[DFT (r2SCAN)] cubic ordered In0.25Al0.75P [No. 215], Cl interstitial, atomically ordered alloy: net atomic charge of Cl from Bader analysis, defect charge state +1 = -0.76 e, net atomic charge of Cl from Bader analysis, defect charge state -1 = -0.99 e